DFT results

compound; symmetry; case; functional; result
Pt1 S4 Sn1; -; two-dimensional structure; rSCAN; conduction-band effective mass 0.50 m_e
ordered Sn0.5Ge0.5O2; #65; -1% biaxial strain in the (001) plane; PET-OMat-S (machine-learned potential); average volume per atom 11 Å³/atom